Q: What does r2SCAN meta-GGA give for Sc4Ge2O in I4/mmm, no. 139?
A: The root-mean-square displacement of Sc along one axis at 298 K is 0.090 Å, the root-mean-square displacement of Ge along one axis at 298 K is 0.081 Å and the root-mean-square displacement of O along one axis at 298 K is 0.111 Å.